## zircon-type HfSiO4, C_{Hf}
HSE06 results
remark: the host's gap may be too narrow
transition level above valence band (0/-1): 4.01 eV
transition level below conduction band (0/-1): 3.24 eV
transition level above valence band (-1/-2): 4.84 eV
transition level below conduction band (-1/-2): 2.41 eV
transition level above valence band (-2/-3): 5.69 eV
transition level below conduction band (-2/-3): 1.56 eV

## O vacancy with 2 H atoms added near the interface between orthorhombic Hf0.5Zr0.5O2(100) and amorphous SiO2, 5.9 Å from interface 1, on the orthorhombic Hf0.5Zr0.5O2 side
TASK results
remark: one site in one model; a metastable level in HSE06; the passivant doesn't stay bonded at the defect; the same calculation in HSE06 missed its lab check
transition level above valence band of orthorhombic Hf0.5Zr0.5O2 (+4/+3): 3.10 eV
transition level above valence band of orthorhombic Hf0.5Zr0.5O2 (+3/+2): 0.63 eV

## hydroxyl-terminated wurtzite ZnO(0001) with bridging OH at a surface density of 5.6 nm⁻², surface O atom (bonded to H and Zn, and to Zn of the adsorbate; 0.6 Å above the adsorbate-free surface's top heavy atom) beside the adsorbed product of the step O-ZnEt* + N2O → O-Zn(OEt)* + N2 (earlier: ZnEt2 binds at O-H and loses Et as C2H6), 0.92 nm⁻² coverage
r2SCAN on r2SCAN+rVV10 geometries results
remark: the slab has an unscreened polarization field; the product may have lower forms
Bader charge of O (ground state): -1.29 e
Bader charge of O (with the core hole, counting its charge): -0.79 e

## sapphire (Al2O3), As_{O}, net magnetization 0 μB (q = +1), 1 μB (q = 0)
HSE06 results
remark: a lower electronic state was found; such energies were too low in their lab check
vertical emission energy if radiative (electron capture at charge +1): 1.75 eV
vertical photoionization energy (electron release from charge 0): 5.92 eV
vertical emission energy if radiative (hole capture at charge 0): 2.19 eV
vertical photoionization energy (hole release from charge +1): 6.36 eV

## the reaction cyclo[CH(O)CH2CH2CHCHCH2CH2CH]* + O* → cyclo[CCH(O)CH2CH2CHCHCH2CH2]* + OH* on Ir(100)
r2SCAN+rVV10//rev-vdW-DF2 results
remark: the same calculation in rev-vdW-DF2 missed its lab check
activation barrier from the separately adsorbed reactants: 0.87 eV

## TiN [Fm-3m], ordered alloy with Cl substituting for 1 of 8 N atoms, neutral Ti8N7Cl cell of symmetry Fm-3m, in tension along [100], other stresses relaxed
r2SCAN results
volume change (at 1% tensile strain): 0.7 %
volume change (at 2.5% tensile strain): 1.7 %
volume change (at 5% tensile strain): 3.4 %
volume change (at 7.5% tensile strain): 5.0 %
volume change (at 10% tensile strain): 6.6 %
volume change (at 12.5% tensile strain): 8.2 %

## silicon-rich hydrogenated amorphous silicon nitride (SiN:H) with 13% H (modelled as Si52N56H16), one N2 molecule, at one cell's lowest site, centred 2.09 Å from the nearest atom of the undisturbed glass, closest contact N to H 2.23 Å
rev-vdW-DF2 on r2SCAN+rVV10 geometries results
remark: not checked against measurements; the glass is a bond-switching model; for the intact gas, which may also react with the glass
solution energy (from the free gas, negative if bound): 0.35 eV

## amorphous gallium zinc oxide with an atomic Ga:Zn ratio of 1:1, 36 Ga atoms, no defects, quench #8
r2SCAN results
remark: such values missed their lab check; a learned potential made the glass
mean size of the quadrupole coupling C_Q of ⁷¹Ga (over all): 13.9 MHz
mean size of the quadrupole coupling C_Q of ⁷¹Ga (over the 28 bonded to 4 O): 13.8 MHz
mean size of the quadrupole coupling C_Q of ⁷¹Ga (over the 8 bonded to 5 O): 14.3 MHz